[r²SCAN+rVV10] Ta(110) bearing 3.3 terrace F per nm², etch step *TaF3 + *F → TaF4(g) (the Ta is an adatom, and takes F from the terrace), 1.23 nm^2 surface supercell: Ta-F separation at the saddle point (bond formed in the reaction) = 3.02 Å, Ta-F interatomic distance at the saddle point, shorter of two bonds the reaction breaks = 1.93 Å, r‡(Ta-F), longer of two cleaved bonds = 3.35 Å, lower bound on the imaginary frequency of the transition state = 52 cm⁻¹